Calculated properties

| Crystal | System | Method | Remark | Initial-state C 1s binding-energy shift caused by the defect (one atom 3.3 Å from the defect's centre) [eV] | Initial-state C 1s binding-energy shift caused by the defect (one atom 3.4 Å from the defect's centre) [eV] | Initial-state Si 2p binding-energy shift caused by the defect (one atom 3.4 Å from the defect's centre) [eV] |
|---|---|---|---|---|---|---|
| nitrided 4H-SiC/SiO$_2$ stack with (0001) and (000-1) interfaces | interstitial H (charge +1; 4.5 Å into the 4H-SiC from the interface at the Si face (0001) of 4H-SiC; nearest its centre are H at 0.0 Å, C at 1.1 Å and Si at 1.8 Å) in a stack | PBEsol on HSE06 geometries | atoms' shifts narrowly missed their lab check; one small model of the interface | 0.43 | 0.41 | 0.39 |